Calculated properties

At the DFT (LDA) level, rhombohedral Hf<sub>3</sub>Ti<sub>3</sub>N<sub>4</sub> (R32, rhombohedral) (remark: doubtful: it includes the strain energy of another functional's geometry) shows an E<sub>f</sub> of -1.73 eV per atom.